r²SCAN gives an O atom (bonded to 2 In and 1 Zn; 2.80 Å from the defect) at interstitial H (charge -1; as H on metal; nearest metals Zn at 1.6 Å, Zn at 1.8 Å, Ga at 2.6 Å, Zn at 2.7 Å and In at 3.2 Å) in InGaZnO<sub>4</sub> with an amorphous structure (remark: not checked against measurements; a learned potential made the glass; usually not the lowest form at this charge; without the cell's charged background, about 0.2 eV higher per unit of positive charge; with the core hole its sign may differ) an initial-state O 1s binding-energy shift (relative to its element's mean in the defect-free film) of -0.41 eV and an initial-state O 1s binding-energy shift (relative to the same atom without the defect) of -0.16 eV.